Calculated properties

compound  symmetry  method  bandgap calculated with spin–orbit coupling (SOC) [eV]
rhombohedral CaBiFe2O6  R3, no. 146  r2SCAN+U  0.00